Q: What does r²SCAN+rVV10 give for the removal of one surface atom as InH2(g) on initially bare InP(110), after adsorbing 10.9 H per nm² (1.47 nm² cell) (remark: not checked against measurements; a rebuilt layer, which a real surface needn't reach; an upper bound)?
A: The ΔE_rem (minimum over sites found, any ligands supplied by the surface) is 3.95 eV.

Q: What does rev-vdW-DF2//r²SCAN+rVV10 give for the removal of one surface atom as ZnF2(g) on fluorinated wurtzite-type ZnO(0001) terminated by 5.6 bridge-bonded F per nm², following 1:2 O-to-F exchange of 0.9 O per nm² (1.08 nm² supercell) (remark: not checked against measurements; a rebuilt layer, which a real surface needn't reach; an upper bound; the polar slab has an unscreened field)?
A: The ΔE_rem (minimum over sites found, any ligands supplied by the surface) is 3.68 eV.